Simulation summary

| compound | system | method | remark | quadrupole coupling C_Q of ¹⁷O [MHz] | field-gradient asymmetry η |
|---|---|---|---|---|---|
| InGaZnO4 in a low-density amorphous state at 5.53 g/cm³ | O atom (bonded to 1 Ga and 2 Zn at 1.81 to 1.94 Å), sample 4, generated by quenching, no defect introduced | DFT (r2SCAN) | such values missed their lab check; a learned potential made the glass; the sign means little, as η is near 1 | 3.97 | 0.95 |